DFT results

formula	system	method	remark	Bader charge of the reacting N atom at the transition state [e]	Bader charge of the reacting Si atom at the transition state [e]	Bader charge of the reacting C atom at the transition state [e]	Bader charge of the reacting F atom at the transition state [e]
clean (10$\bar{1}$0) face of beta-Si$_3$N$_4$	etch step COF2(g) → COF (on 1 N) + F (on 1 Si) (COF2 breaking its C-F bond), simulation box with 1.32 nm² in-plane area	r2SCAN+rVV10	charges from the smooth valence density	-2.27	3.11	2.31	-0.68